DFT results

At the r²SCAN+rVV10 level, a surface N atom (bonded to 2 H and Si, and to Zr of the adsorbate; 0.4 Å below the adsorbate-free surface's top heavy atom) beside the adsorbed product of the step N-H* + Zr(NMe2)4 → N-Zr(NMe2)3* + HNMe2 on α-cristobalite SiO2(101) with 4.9 NH2 per nm² (coverage 0.61 per nm²) (remark: one of several forms of this termination; the surface is metastable, as it has a lower form; the product may have lower forms) shows a bond length N-H of 1.02 Å, a bond length N-Si of 1.75 Å and a bond length N-Zr (to the adsorbate) of 2.61 Å. According to r²SCAN+rVV10, an N atom (in C7H13N2Ti; bonded to 2 H and Ti; accepting an H bond from N, donating an H bond to N) of the adsorbed product of the step N-Ti(C5H5)(NMe2)2* + NH3 → N-Ti(C5H5)(NH2)(NMe2)* + HNMe2 (earlier: TiCp(NMe2)3 binds at N-H and loses NMe2 as HNMe2) on NH-terminated TiN(111) (1 ML of NH on the sites of the next N layer) (coverage 1.08 per nm²) (remark: an idealized termination; the product may have lower forms) has a bond length N-H of 1.01 Å, a bond length N-Ti of 1.93 Å, a hydrogen-bond length from H to its acceptor (accepted from N) of 2.13 Å, a hydrogen-bond length from H to its acceptor (donated to N) of 2.39 Å and a height above the adsorbate-free surface's top heavy atom of 2.5 Å. According to r²SCAN+rVV10, an N atom (in C11H24HfN3; bonded to H, 2 C and Hf; donating an H bond to O) of reacted HfCp(NMe2)3 (turned into C11H24HfN3 (with H from the slab, on O)) on (2×1)-reconstructed Ge(100) surface with one Ge–OH and one Ge–H per dimer, all Ge–OH on the same side of the row (coverage 0.78 per nm²) (remark: other products may be lower) has a bond length N-H of 1.02 Å, a bond length N-C of 1.47 Å, a bond length N-Hf of 2.55 Å, a hydrogen-bond length from H to its acceptor (donated to O) of 2.17 Å and a height above the adsorbate-free surface's top heavy atom of 2.1 Å. According to r²SCAN+rVV10, an N atom (bonded to H and 2 C, and to Ga of the surface; donating an H bond to N) of intact adsorbed HNMe2 on clean GaN(10$\bar{1}$0) (coverage 1.01 per nm²) has a bond length N-H of 1.04 Å, a bond length N-C of 1.47 Å, a bond length N-Ga (to the surface) of 2.05 Å, a hydrogen-bond length from H to its acceptor (donated to N) of 1.92 Å and a height above the adsorbate-free surface's top heavy atom of 1.7 Å.